We ran rev-vdW-DF2//r2SCAN+rVV10 on the reaction Ru(tmm)(CO)3 → C7H5O3Ru* + H* (by C-H scission; Ru(tmm)(CO)3 = tricarbonyl(trimethylenemethane)ruthenium) at a full inhibitor layer of trimethylamine (bound by NMe3 → C3H8N* + ½ H2; 3.2 per nm²), less one molecule per cell, on clean Ru(0001) (supercell area of 1.57 nm²) (remark: not checked against measurements; other bonds change too) and found that its reaction energy from the separated reactants to the adsorbed products is -3.15 eV.
When the reaction Ru(tmm)(CO)3 → Ru(tmm)(CO)2* + CO (Ru(tmm)(CO)3 = tricarbonyl(trimethylenemethane)ruthenium) at a full inhibitor layer of trimethoxy(phenyl)silane (bound by SiPh(OMe)3 + H* → SiC8H11O2* + CH4O; 2.1 per nm²), less one molecule per cell, on amorphous SiO2 with 4.1 OH per 100 Å² of surface (supercell area of 1.45 nm²) is calculated with r2SCAN+rVV10 (remark: not checked against measurements; one patch of a glass that a learned potential made; the reference layer relaxed to a lower form; the slab has a lower form), the reaction energy from the separated reactants to the adsorbed products is 0.67 eV and the reaction energy between isolated reactants and isolated products is 0.81 eV.
When the reaction HfCp2Me2 → Hf(C5H5)2Me* + Me* (HfCp2Me2 = bis(cyclopentadienyl)dimethylhafnium) at a full inhibitor layer of (dimethylamino)trimethylsilane (bound by SiMe3(NMe2) → SiC5H14N* + ½ H2; 2.0 per nm²), less one molecule per cell, on clean W(110) (supercell area of 1.48 nm²) is calculated with rev-vdW-DF2//r2SCAN+rVV10 (remark: not checked against measurements), the reaction energy from the separated reactants to the adsorbed products is -1.87 eV.
We ran optB88-vdW//rev-vdW-DF2 on SiCl2CH3* → CH3* + SiCl2* over the Si-terminated (011) facet of PtSi (b < a < c) (remark: not checked against measurements) and found that its reaction energy at infinite separation of the adsorbed species is -0.20 eV.